First-principles data

| Crystal | Space group | Case | Functional | Vacuum work function [eV] |
|---|---|---|---|---|
| YbCu$_2$Si$_2$ | I4/mmm | (100) surface plane, 5.9-Å-thick slab | HSE06 | 4.19 |
| Fe3Pt2Ni | P4/mmm | (101) surface, 10.3 Å film | HISS | 4.27 |
| SrLa$_2$Sn$_2$ | P4/mbm | (100) surface plane, 4.5-Å-thick slab | SG4 | 2.47 |
| IrGaGe2 | Cmcm | (110) surface, 7.1 Å film | vdW-DF3-opt2 | 4.65 |